Calculated properties

Zn migration by the interstitial mechanism in HfC (Fm-3m) was studied in optB86b-vdW on r2SCAN geometries (remark: not checked against measurements), where its migration barrier (in all three dimensions) equals 1.64 eV and its solution energy at the highest saddle (against bulk Zn) equals 8.08 eV.